r²SCAN run on interstitial H in a-InGaZnO4 at a reduced density of 4.75 g/cm³, In–H configuration (1.71 Å), 2.70 Å between H and the closest O, charge state q = -1 (remark: a learned potential made the glass; this method's wavenumbers just missed their lab check) finished: highest harmonic wavenumber of H = 1828 cm-1, Bader charge of H = -0.31 e